According to DFT (r2SCAN), tetragonal TmNi₂Ge₂ [I4/mmm] has a volume of 15.5 Å3/atom.
At the DFT (r2SCAN) level, SiO2: α-quartz with 1 N added and 2 O removed, in charge state +1, structure f463ed shows a ΔE vs. initial structure of -1.70 eV.
According to r2SCAN+rVV10, SrPbSnF6 [P4/nmm] has a heat of formation of -3.11 eV atom⁻¹.
At the VASP (PBEsol) level, a crystal of ZnO with lithium doping of 10^19 per cm³, thermally annealed at 800 °C following 1300 °C growth at anion share 0.85 under hydrogen at 10^0 bar (remark: hydrogen from H2 or its compound with the anion, whichever gives it the lower chemical potential) shows a Fermi energy ε_F at a temperature of 300 K of 0.131 eV, an acceptor level measured from the valence-band edge of 0.234 eV, a base-10 logarithm of the compensating charge per cubic centimeter of 14.65, a log₁₀ of the solute saturation concentration in cm⁻³ of 21.44 and a supersaturation Δμ of -1.10 eV.
According to r2SCAN+rVV10, CsCd4P3 [P4/mmm] has a ρ_calc of 5.46 g cm⁻³, a ΔE vs. competing phases of 4 meV atom⁻¹ and an atomization energy per atom of 2.38 eV atom⁻¹.
At the hybrid DFT (HSE06) level, rhombohedral AgNO₃ [R-3c] shows a calculated VBM–CBM gap of 3.37 eV.
At the DFT (r2SCAN) level, orthorhombic RbKNb₂N₄ [Pbca] shows a volume of 18.6 Å3/atom.
According to our DFT code (LDA), P incorporated in Ge(001) at ε = +1% under Se exposure with Δμ(Se) = −0.1 eV has a γ_surf of 0.548 J/m^2, a mean value of the surface stress of 1.23 N/m, a margin to a phase boundary of 0.52 eV and a segregation energy ΔE_seg of -0.171 eV.